Calculated properties

orthorhombic CsAuHgO2 [Cmme, orthorhombic]
functional: r2SCAN
formation enthalpy: -0.65 eV/atom

monoclinic C7H5IO2 [P21, monoclinic]
functional: r2SCAN+D3(BJ)
b lattice parameter: 5.865 Å
lattice constant c: 14.70 Å
density: 2.344 g cm⁻³
mean NN distance: 1.199 Å
∠(a, c) of the conventional cell: 91.91 deg
maximum distance from H to its first-shell neighbors: 1.086 Å